compound; system; method; remark; result
amorphous SiO2 with 4.1 OH per 100 Å² of surface; "reaction O-H* + HfCl4 → O-HfCl3* + HCl at a full inhibitor layer of 1,3-diisopropylimidazol-2-ylidene (bound by IiPr + H* → C9H17N2*; 0.7 per nm²), 1.45 nm² supercell"; r2SCAN+rVV10; "not checked against measurements; one patch of a glass that a learned potential made; the slab has a lower form"; "transition-state energy relative to the separated reactants -1.35 eV; surface reaction barrier starting from the adsorbed state 1.18 eV; transition-state destabilization by the inhibitor (positive if raised), inhibited minus uninhibited surface at their respective best sites -0.62 eV; energy change of reaction from isolated reactants to adsorbed products -2.20 eV; reaction energy including product desorption, relative to the separated reactants -1.82 eV"
clean ruthenium (0001) surface; "reaction [C6H5N]H* + SiH(NMe2)3 → [C6H5N]SiH(NMe2)2* + HNMe2 (SiH(NMe2)3 = tris(dimethylamino)silane) at a full inhibitor layer of aniline (bound by aniline → C6H6N* + ½ H2; 1.9 per nm²), 1.57 nm² supercell"; optB88-vdW//r2SCAN+rVV10; not checked against measurements; "transition-state energy relative to the separated reactants 0.30 eV; surface reaction barrier starting from the adsorbed state 1.36 eV"
amorphous Si3N4 with surface densities of 4.3 NH2 and 4.3 NH per nm²; "reaction [CH3O3S]* + Mo(CO)6 → [CH3O3S]Mo(CO)5* + CO at a full inhibitor layer of methanesulfonic acid (bound by MeSO3H + NH2* → CH3SO3* + NH3; 3.4 per nm²), less one molecule per cell,, 1.16 nm² supercell"; ωB97M-V//r2SCAN+rVV10; "not checked against measurements; its edge-sharing tetrahedra may be unusually reactive; one patch of a glass that a learned potential made; the slab has a lower form"; "transition-state energy relative to the separated reactants 0.80 eV; surface reaction barrier starting from the adsorbed state 1.56 eV; energy change of reaction from isolated reactants to adsorbed products 0.48 eV; reaction energy including product desorption, relative to the separated reactants 0.49 eV"
bare W(110); "reaction Mo(cht)(CO)3 → C10H7MoO3* + H* (by C-H scission; Mo(cht)(CO)3 = tricarbonyl(cycloheptatriene)molybdenum) at a full inhibitor layer of 3-hexyne (bound by hexyne → C6H9* + ½ H2; 3.4 per nm²), less one molecule per cell,, 1.48 nm² cell"; rev-vdW-DF2//r2SCAN+rVV10; "not checked against measurements; other bonds change too; the top may be a constrained point on the way into the layer"; "transition-state energy relative to the separated reactants 0.82 eV; transition-state destabilization by the inhibitor (positive if raised), inhibited minus uninhibited surface at their respective best sites 6.07 eV"
amorphous HfO2 with 6.7 OH per nm²; "reaction O-H* + Ru(EtCp)2 → O-Ru(EtCp)* + EtCpH (Ru(EtCp)2 = bis(ethylcyclopentadienyl)ruthenium) at a full inhibitor layer of acetic acid (bound by AcOH + OH* → C2H3O2* + H2O; 6.7 per nm²), less one molecule per cell,, 1.19 nm² cell"; optB88-vdW//r2SCAN+rVV10; "not checked against measurements; a surface atom is drawn up, over an unknown barrier; an unconfirmed saddle; one patch of a glass that a learned potential made"; "transition-state energy relative to the separated reactants 1.49 eV; surface reaction barrier starting from the adsorbed state 2.35 eV; transition-state destabilization by the inhibitor (positive if raised), inhibited minus uninhibited surface at their respective best sites 1.08 eV"
amorphous Al2O3 with 7.2 OH per nm²; "reaction O-H* + Mo(NtBu)2(NMe2)2 → O-Mo(NtBu)2(NMe2)* + HNMe2 (Mo(NtBu)2(NMe2)2 = bis(tert-butylimido)bis(dimethylamido)molybdenum) at a full inhibitor layer of butylphosphonic acid (bound by BuPO3H2 + OH* → PC4H10O3* + H2O; 5.4 per nm²), less one molecule per cell,, 1.11 nm² cell"; rev-vdW-DF2//r2SCAN+rVV10; "not checked against measurements; from a constrained structure, not a true saddle; one patch of a glass that a learned potential made; the reference layer relaxed to a lower form; the slab has a lower form"; "transition-state energy relative to the separated reactants 8.25 eV; transition-state destabilization by the inhibitor (positive if raised), inhibited minus uninhibited surface at their respective best sites 9.14 eV"